Compound  Space group  System  Functional  Theoretical direct gap Eg,dir [eV]
C10H8Br2Cl2N2Pd  P-1  at 2 GPa  HSE06+D3(BJ)  3.892